Calculated properties

- HgSrSi (space group P63/mmc): HSE06 Hill-averaged shear modulus G_H 35.69 GPa, polycrystalline Young's modulus (Hill) 86.42 GPa, elastic stiffness constant C11 126.8 GPa, elastic stiffness constant C12 28.86 GPa, elastic stiffness constant C13 26.16 GPa, elastic stiffness constant C33 60.13 GPa
- AlAgTaTi (space group Pmmm): PET-MAD-S 1.6 (machine-learned potential) Hill-averaged shear modulus G_H 62.30 GPa, polycrystalline Young's modulus (Hill) 161.4 GPa, Poisson's ratio (Voigt–Reuss–Hill average) 0.296, polycrystalline longitudinal elastic wave velocity v_l 4.849 km s⁻¹, transverse acoustic velocity v_T in polycrystalline form 2.612 km s⁻¹, Θ_D (elastic) 340.8 K
- In2AgCa (space group R3m): PET-OMAD-S (machine-learned potential) Hill-averaged shear modulus G_H 18.59 GPa, polycrystalline Young's modulus (Hill) 48.47 GPa, elastic stiffness constant C11 89.48 GPa, elastic stiffness constant C12 43.98 GPa, elastic stiffness constant C13 31.60 GPa, elastic stiffness constant C33 35.03 GPa
- Zn2Sc6O (space group Fm-3m): MACE-MPA-0 (machine-learned potential) Hill-averaged shear modulus G_H 39.35 GPa, polycrystalline Young's modulus (Hill) 100.1 GPa, elastic stiffness constant C11 106.1 GPa, elastic stiffness constant C12 56.84 GPa, elastic stiffness constant C44 53.89 GPa, Poisson's ratio (Voigt–Reuss–Hill average) 0.272
- GaRb3F6 (space group P-1): r2SCAN Hill-averaged shear modulus G_H 7.27 GPa, polycrystalline Young's modulus (Hill) 20.52 GPa, Poisson's ratio (Voigt–Reuss–Hill average) 0.411, polycrystalline longitudinal elastic wave velocity v_l 3.457 km s⁻¹, transverse acoustic velocity v_T in polycrystalline form 1.341 km s⁻¹, Θ_D (elastic) 172.4 K
- AlCu (space group Pmmn): PET-OMAD-S (machine-learned potential) Hill-averaged shear modulus G_H 52.35 GPa, polycrystalline Young's modulus (Hill) 136.0 GPa, maximum phonon frequency at Γ (simulation cell) 346.9 cm^-1, Poisson's ratio (Voigt–Reuss–Hill average) 0.299, polycrystalline longitudinal elastic wave velocity v_l 5.663 km s⁻¹, transverse acoustic velocity v_T in polycrystalline form 3.033 km s⁻¹; vs lab value: AlCu (body-centred orthorhombic): Young's modulus 138 GPa
- Ga2In3MgO8 (space group Imm2): MACE-MPA-0 (machine-learned potential) Hill-averaged shear modulus G_H 55.30 GPa, polycrystalline Young's modulus (Hill) 145.3 GPa, maximum phonon frequency at Γ (simulation cell) 548.6 cm^-1, ΔH_mix relative to MgGa5O8 (F-43m) and MgIn5O8 (F-43m) 14.26 meV per atom, Poisson's ratio (Voigt–Reuss–Hill average) 0.314, polycrystalline longitudinal elastic wave velocity v_l 5.838 km s⁻¹
- GaBeB (space group F-43m): SevenNet-l3i5 (machine-learned potential) Hill-averaged shear modulus G_H 29.04 GPa, polycrystalline Young's modulus (Hill) 83.17 GPa, elastic stiffness constant C11 318.9 GPa, elastic stiffness constant C12 147.2 GPa, elastic stiffness constant C44 11.12 GPa, Poisson's ratio (Voigt–Reuss–Hill average) 0.432
- Ga2InSbAs2 (space group Imm2): PBEsol Hill-averaged shear modulus G_H 30.70 GPa, polycrystalline Young's modulus (Hill) 78.15 GPa, Poisson's ratio (Voigt–Reuss–Hill average) 0.273, Vickers hardness (empirical model) 4.636 GPa, polycrystalline longitudinal elastic wave velocity v_l 4.220 km s⁻¹, transverse acoustic velocity v_T in polycrystalline form 2.359 km s⁻¹
- Nb5Mo (space group Cmmm): PET-OMat-S (machine-learned potential) Hill-averaged shear modulus G_H 18.97 GPa, polycrystalline Young's modulus (Hill) 55.00 GPa, Poisson's ratio (Voigt–Reuss–Hill average) 0.450, polycrystalline longitudinal elastic wave velocity v_l 4.872 km s⁻¹, transverse acoustic velocity v_T in polycrystalline form 1.476 km s⁻¹, Θ_D (elastic) 191.7 K
- GaAlPBi (space group P3m1): PET-OMat-S (machine-learned potential) Hill-averaged shear modulus G_H 21.30 GPa, polycrystalline Young's modulus (Hill) 55.71 GPa, elastic stiffness constant C11 84.41 GPa, elastic stiffness constant C12 34.74 GPa, elastic stiffness constant C13 24.37 GPa, elastic stiffness constant C33 99.41 GPa
- CuK4RbO2S (space group P4/mmm): MACE-MPA-0 (machine-learned potential) Hill-averaged shear modulus G_H 8.20 GPa, polycrystalline Young's modulus (Hill) 21.87 GPa, elastic stiffness constant C11 40.48 GPa, elastic stiffness constant C12 6.75 GPa, elastic stiffness constant C13 11.92 GPa, elastic stiffness constant C33 60.09 GPa
- SnInS3 (space group P-31m): rVV10 Hill-averaged shear modulus G_H 9.45 GPa, polycrystalline Young's modulus (Hill) 25.79 GPa, elastic stiffness constant C11 90.85 GPa, elastic stiffness constant C12 32.50 GPa, elastic stiffness constant C13 12.14 GPa, elastic stiffness constant C33 33.72 GPa
- LaSc3 (space group Cmmm): MACE-MPA-0 (machine-learned potential) Hill-averaged shear modulus G_H 29.81 GPa, polycrystalline Young's modulus (Hill) 73.83 GPa, Poisson's ratio (Voigt–Reuss–Hill average) 0.238, polycrystalline longitudinal elastic wave velocity v_l 4.583 km s⁻¹, transverse acoustic velocity v_T in polycrystalline form 2.687 km s⁻¹, Θ_D (elastic) 293.7 K
- Cs2RbOCl (space group P4/mbm): MACE-MPA-0+D3(BJ) (machine-learned potential) Hill-averaged shear modulus G_H 8.32 GPa, polycrystalline Young's modulus (Hill) 21.77 GPa, elastic stiffness constant C11 25.30 GPa, elastic stiffness constant C12 13.36 GPa, elastic stiffness constant C13 14.71 GPa, elastic stiffness constant C33 36.87 GPa
- Mn2La2O3S2 (space group I4/mmm): PET-OMat-S (machine-learned potential) (remark: not the ground state) Hill-averaged shear modulus G_H 40.48 GPa, polycrystalline Young's modulus (Hill) 103.7 GPa, elastic stiffness constant C11 172.8 GPa, elastic stiffness constant C12 76.14 GPa, elastic stiffness constant C13 43.28 GPa, elastic stiffness constant C33 90.59 GPa
- Ti4Hf2C3N (space group C2): PET-OMat-S (machine-learned potential) Hill-averaged shear modulus G_H 116.6 GPa, polycrystalline Young's modulus (Hill) 286.8 GPa, maximum phonon frequency at Γ (simulation cell) 631.5 cm^-1, ΔH_mix relative to HfTi2N2 (Immm) and HfTi2C2 (Immm) -18.04 meV per atom, Poisson's ratio (Voigt–Reuss–Hill average) 0.229, polycrystalline longitudinal elastic wave velocity v_l 6.615 km s⁻¹
- Al2RbKSi2 (space group P4mm): MACE-MPA-0 (machine-learned potential) Hill-averaged shear modulus G_H 12.59 GPa, polycrystalline Young's modulus (Hill) 30.38 GPa, elastic stiffness constant C11 47.46 GPa, elastic stiffness constant C12 9.14 GPa, elastic stiffness constant C13 10.81 GPa, elastic stiffness constant C33 16.71 GPa
- NbAg2AsO6 (space group P-1): SevenNet-l3i5 (machine-learned potential) Hill-averaged shear modulus G_H 17.64 GPa, polycrystalline Young's modulus (Hill) 47.47 GPa, Poisson's ratio (Voigt–Reuss–Hill average) 0.346, polycrystalline longitudinal elastic wave velocity v_l 3.795 km s⁻¹, transverse acoustic velocity v_T in polycrystalline form 1.843 km s⁻¹, Θ_D (elastic) 248.2 K
- In5P2As3 (space group C2): GFN1-xTB (tight binding) Hill-averaged shear modulus G_H 18.34 GPa, polycrystalline Young's modulus (Hill) 49.82 GPa, Poisson's ratio (Voigt–Reuss–Hill average) 0.358, Vickers hardness (empirical model) 2.770 GPa, polycrystalline longitudinal elastic wave velocity v_l 3.988 km s⁻¹, transverse acoustic velocity v_T in polycrystalline form 1.875 km s⁻¹
- Hf3TiC4 (space group Cmmm): MACE-MPA-0 (machine-learned potential) Hill-averaged shear modulus G_H 196.8 GPa, polycrystalline Young's modulus (Hill) 473.7 GPa, Poisson's ratio (Voigt–Reuss–Hill average) 0.204, polycrystalline longitudinal elastic wave velocity v_l 6.980 km s⁻¹, transverse acoustic velocity v_T in polycrystalline form 4.257 km s⁻¹, Θ_D (elastic) 610.2 K
- Sc3AsS2 (space group Immm): SevenNet-0 (machine-learned potential) Hill-averaged shear modulus G_H 32.31 GPa, polycrystalline Young's modulus (Hill) 85.56 GPa, Poisson's ratio (Voigt–Reuss–Hill average) 0.324, polycrystalline longitudinal elastic wave velocity v_l 5.558 km s⁻¹, transverse acoustic velocity v_T in polycrystalline form 2.835 km s⁻¹, Θ_D (elastic) 355.3 K
- ScB2C2 (space group I4/mcm): PET-MAD-S 1.6 (machine-learned potential) Hill-averaged shear modulus G_H 104.1 GPa, polycrystalline Young's modulus (Hill) 261.4 GPa, elastic stiffness constant C11 528.0 GPa, elastic stiffness constant C12 235.2 GPa, elastic stiffness constant C13 21.08 GPa, elastic stiffness constant C33 226.6 GPa
- Sr2NaAsO (space group P4/mmm): SevenNet-l3i5+D3(BJ) (machine-learned potential) Hill-averaged shear modulus G_H 32.55 GPa, polycrystalline Young's modulus (Hill) 80.01 GPa, elastic stiffness constant C11 96.61 GPa, elastic stiffness constant C12 28.54 GPa, elastic stiffness constant C13 23.06 GPa, elastic stiffness constant C33 100.8 GPa
- Pd2SiGe2 (space group Cm): PET-OMat-S (machine-learned potential) Hill-averaged shear modulus G_H 21.13 GPa, polycrystalline Young's modulus (Hill) 59.06 GPa, Poisson's ratio (Voigt–Reuss–Hill average) 0.398, polycrystalline longitudinal elastic wave velocity v_l 4.194 km s⁻¹, transverse acoustic velocity v_T in polycrystalline form 1.729 km s⁻¹, Θ_D (elastic) 221.7 K
- LaLiNaCsI6 (space group R3): PBEsol Hill-averaged shear modulus G_H 4.32 GPa, polycrystalline Young's modulus (Hill) 11.57 GPa, elastic stiffness constant C11 20.84 GPa, elastic stiffness constant C12 11.84 GPa, elastic stiffness constant C13 7.20 GPa, elastic stiffness constant C33 15.86 GPa
- CuSnGe (space group F-43m): PBEsol Hill-averaged shear modulus G_H 5.85 GPa, polycrystalline Young's modulus (Hill) 17.16 GPa, elastic stiffness constant C11 118.2 GPa, elastic stiffness constant C12 65.85 GPa, elastic stiffness constant C44 0.55 GPa, Poisson's ratio (Voigt–Reuss–Hill average) 0.466
- HfGe5N8 (space group F-43m): SevenNet-0 (machine-learned potential) Hill-averaged shear modulus G_H 79.97 GPa, polycrystalline Young's modulus (Hill) 214.7 GPa, maximum phonon frequency at Γ (simulation cell) 891.1 cm^-1, ΔH_mix relative to Ge3N4 (Fd-3m) and Hf3N4 (Fd-3m) 71.92 meV per atom, Poisson's ratio (Voigt–Reuss–Hill average) 0.342, polycrystalline longitudinal elastic wave velocity v_l 6.842 km s⁻¹
- CaRaBaSeO6 (space group F-43m): PBEsol Hill-averaged shear modulus G_H 71.01 GPa, polycrystalline Young's modulus (Hill) 178.1 GPa, elastic stiffness constant C11 218.8 GPa, elastic stiffness constant C12 71.32 GPa, elastic stiffness constant C44 69.26 GPa
- Zr3Ti2Zn (space group P4/mmm): PET-OMAD-S (machine-learned potential) Hill-averaged shear modulus G_H 27.17 GPa, polycrystalline Young's modulus (Hill) 74.25 GPa, elastic stiffness constant C11 127.8 GPa, elastic stiffness constant C12 68.31 GPa, elastic stiffness constant C13 84.63 GPa, elastic stiffness constant C33 104.4 GPa
- InKRb2I4 (space group P2/m): PBEsol Hill-averaged shear modulus G_H 5.69 GPa, polycrystalline Young's modulus (Hill) 14.91 GPa, maximum phonon frequency at Γ (simulation cell) 109.8 cm^-1, Poisson's ratio (Voigt–Reuss–Hill average) 0.309, polycrystalline longitudinal elastic wave velocity v_l 2.313 km s⁻¹, transverse acoustic velocity v_T in polycrystalline form 1.216 km s⁻¹
- Sc2AlN3 (space group Immm): PET-OMAD-S (machine-learned potential) Hill-averaged shear modulus G_H 158.7 GPa, polycrystalline Young's modulus (Hill) 382.2 GPa, Poisson's ratio (Voigt–Reuss–Hill average) 0.204, polycrystalline longitudinal elastic wave velocity v_l 9.983 km s⁻¹, transverse acoustic velocity v_T in polycrystalline form 6.088 km s⁻¹, Θ_D (elastic) 921.0 K